Calculated properties

Crystal & Symmetry & Case & Functional & Remark & Result \\
\hline
tetragonal intermetallic Pd$_{2}$Al & #139 & - & BLYP & doubtful & mean Fermi velocity 7.254 10⁵ m/s \\
trigonal Sr$_{2}$TeI$_{2}$ & #164 & under biaxial strain of +2% in the (0001) plane, other dimensions fixed & vdW-DF-cx & - & lowest optical phonon at the zone centre (negative if imaginary) 44.11 cm⁻¹ \\
MgMoN2 & P63/mmc & +2.25% shear strain between [0001] and [11-20] & PBEsol & - & lowest optical phonon at the zone centre (negative if imaginary) 121.5 cm⁻¹; mean electronic relative permittivity 11.46; long-wavelength refractive index (mean over directions) 3.386 \\
Ga4PAs2Sb & I-4 & -1% uniaxial strain along [110] & HSE06 & - & lattice constant a 5.715 Å; lattice constant c 11.52 Å; density 5.134 g/cm³; mean distance to the nearest neighbour 2.438 Å; shortest distance from As to its first shell of neighbours 2.448 Å; longest distance from As to its first shell of neighbours 2.490 Å \\